Computed values

According to PET-OMat-S (machine-learned potential), the cadmium mercury selenide Cd<sub>2</sub>HgSe<sub>3</sub> (space group No. 44) has a volume of 30.2 Å³ per atom.